{"formula": "amorphous gallium zinc oxide with an atomic Ga:Zn ratio of 1:5", "case": "O vacancy (charge +1; the missing O was bonded to 4 Zn; nearest metals Zn at 1.8 Å, Zn at 2.1 Å, Zn at 2.3 Å, Zn at 2.5 Å and Zn at 3.4 Å)", "xc": "HSE", "remark": "not checked against measurements; a learned potential made the glass", "energy relative to the average of the states with one more and one fewer electron (positive means this form is never stable) [eV]": 0.53}
{"formula": "amorphous indium gallium oxide with an atomic In:Ga ratio of 1:1", "case": "O vacancy (charge +1; the missing O was bonded to 3 Ga; nearest metals Ga at 2.0 Å, Ga at 2.0 Å, Ga at 2.4 Å, In at 3.4 Å and Ga at 3.7 Å)", "xc": "HSE", "remark": "not checked against measurements; a learned potential made the glass; it may ionize in a larger cell", "energy relative to the average of the states with one more and one fewer electron (positive means this form is never stable) [eV]": 1.26}
{"formula": "amorphous indium gallium oxide with an atomic In:Ga ratio of 2:1", "case": "O vacancy holding one H (charge 0; as H on metal; the missing O was bonded to 2 In and 1 Ga; nearest metals In at 1.9 Å, In at 2.0 Å, Ga at 2.7 Å, In at 3.4 Å and In at 3.6 Å)", "xc": "HSE", "remark": "not checked against measurements; a learned potential made the glass; it may ionize in a larger cell", "energy relative to the average of the states with one more and one fewer electron (positive means this form is never stable) [eV]": 1.18}
{"formula": "amorphous 2:1:3 indium-gallium-zinc oxide", "case": "O vacancy (charge +1; the missing O was bonded to 2 In and 2 Zn; nearest metals Zn at 2.0 Å, In at 2.1 Å, In at 2.4 Å, Zn at 2.8 Å and In at 3.4 Å)", "xc": "HSE", "remark": "not checked against measurements; a learned potential made the glass; it may ionize in a larger cell", "energy relative to the average of the states with one more and one fewer electron (positive means this form is never stable) [eV]": 0.35}
{"formula": "amorphous 1:4:1 indium-gallium-zinc oxide", "case": "O vacancy (charge +1; the missing O was bonded to 3 Ga; nearest metals Ga at 1.8 Å, Ga at 2.4 Å, Ga at 2.8 Å, Ga at 2.9 Å and Ga at 3.1 Å)", "xc": "HSE", "remark": "not checked against measurements; a learned potential made the glass", "energy relative to the average of the states with one more and one fewer electron (positive means this form is never stable) [eV]": 1.14}
{"formula": "amorphous gallium zinc oxide with an atomic Ga:Zn ratio of 5:1", "case": "O vacancy holding one H (charge 0; as H on metal; the missing O was bonded to 3 Ga; nearest metals Ga at 1.8 Å, Ga at 2.0 Å, Ga at 2.1 Å, Ga at 3.2 Å and Ga at 3.4 Å)", "xc": "HSE", "remark": "not checked against measurements; a learned potential made the glass; it may ionize in a larger cell", "energy relative to the average of the states with one more and one fewer electron (positive means this form is never stable) [eV]": 0.61}
{"formula": "amorphous gallium zinc oxide with an atomic Ga:Zn ratio of 2:1", "case": "O vacancy holding one H (charge 0; as H on metal; the missing O was bonded to 3 Ga; nearest metals Ga at 1.5 Å, Ga at 2.0 Å, Ga at 2.7 Å, Zn at 2.8 Å and Zn at 3.4 Å)", "xc": "HSE", "remark": "not checked against measurements; a learned potential made the glass", "energy relative to the average of the states with one more and one fewer electron (positive means this form is never stable) [eV]": 0.50}
{"formula": "low-density a-InGaZnO4 (ρ = 4.75 g/cm³)", "case": "O vacancy (charge +1; the missing O was bonded to 2 In and 1 Ga; nearest metals Ga at 1.7 Å, In at 2.0 Å, In at 2.3 Å, Ga at 3.3 Å and Zn at 3.8 Å)", "xc": "HSE", "remark": "not checked against measurements; a learned potential made the glass", "energy relative to the average of the states with one more and one fewer electron (positive means this form is never stable) [eV]": 0.75}
{"formula": "Ga2O3 in the amorphous state", "case": "O vacancy holding one H (charge 0; as H on metal; the missing O was bonded to 3 Ga; nearest metals Ga at 1.1 Å, Ga at 1.8 Å, Ga at 3.0 Å, Ga at 3.5 Å and Ga at 3.7 Å)", "xc": "HSE", "remark": "not checked against measurements; a learned potential made the glass", "energy relative to the average of the states with one more and one fewer electron (positive means this form is never stable) [eV]": 1.27}
{"formula": "amorphous 2:3:1 indium-gallium-zinc oxide", "case": "O vacancy (charge +1; the missing O was bonded to 2 Ga and 1 Zn; nearest metals Ga at 1.8 Å, Ga at 1.8 Å, Zn at 2.7 Å, Ga at 3.5 Å and Zn at 3.5 Å)", "xc": "HSE", "remark": "not checked against measurements; a learned potential made the glass", "energy relative to the average of the states with one more and one fewer electron (positive means this form is never stable) [eV]": 1.65}
{"formula": "amorphous gallium zinc oxide with an atomic Ga:Zn ratio of 1:1", "case": "O vacancy (charge +1; the missing O was bonded to 1 Ga and 2 Zn; nearest metals Zn at 1.7 Å, Ga at 1.9 Å, Zn at 2.1 Å, Ga at 3.1 Å and Ga at 3.4 Å)", "xc": "HSE", "remark": "not checked against measurements; a learned potential made the glass", "energy relative to the average of the states with one more and one fewer electron (positive means this form is never stable) [eV]": 1.45}
{"formula": "amorphous 4:2:3 indium-gallium-zinc oxide", "case": "O vacancy (charge +1; the missing O was bonded to 1 In, 1 Ga and 2 Zn; nearest metals Ga at 1.7 Å, Zn at 2.1 Å, Zn at 2.2 Å, In at 2.4 Å and Zn at 3.5 Å)", "xc": "HSE", "remark": "not checked against measurements; a learned potential made the glass", "energy relative to the average of the states with one more and one fewer electron (positive means this form is never stable) [eV]": 0.77}
{"formula": "amorphous 3:1:1 indium-gallium-zinc oxide", "case": "O vacancy (charge +1; the missing O was bonded to 3 In and 1 Ga; nearest metals In at 1.9 Å, Ga at 2.0 Å, In at 2.7 Å, In at 2.7 Å and In at 3.6 Å)", "xc": "HSE", "remark": "not checked against measurements; a learned potential made the glass", "energy relative to the average of the states with one more and one fewer electron (positive means this form is never stable) [eV]": 0.94}
{"formula": "amorphous indium zinc oxide with an atomic In:Zn ratio of 1:3", "case": "O vacancy (charge +1; the missing O was bonded to 1 In and 3 Zn; nearest metals Zn at 1.9 Å, Zn at 1.9 Å, Zn at 2.5 Å, In at 2.6 Å and In at 3.3 Å)", "xc": "HSE", "remark": "not checked against measurements; a learned potential made the glass; it may ionize in a larger cell", "energy relative to the average of the states with one more and one fewer electron (positive means this form is never stable) [eV]": 1.14}
{"formula": "amorphous In-Ga-Zn oxide (In:Ga:Zn = 3:1:2)", "case": "O vacancy holding one H (charge 0; as H on metal; the missing O was bonded to 3 In and 1 Ga; nearest metals In at 2.0 Å, Ga at 2.1 Å, In at 2.2 Å, In at 2.3 Å and Zn at 3.2 Å)", "xc": "HSE", "remark": "not checked against measurements; a learned potential made the glass; it may ionize in a larger cell", "energy relative to the average of the states with one more and one fewer electron (positive means this form is never stable) [eV]": 0.46}
{"formula": "amorphous 1:3:6 indium-gallium-zinc oxide", "case": "O vacancy (charge +1; the missing O was bonded to 1 In, 1 Ga and 2 Zn; nearest metals Ga at 1.9 Å, Zn at 2.0 Å, Zn at 2.3 Å, In at 2.8 Å and Ga at 3.5 Å)", "xc": "HSE", "remark": "not checked against measurements; a learned potential made the glass", "energy relative to the average of the states with one more and one fewer electron (positive means this form is never stable) [eV]": 1.51}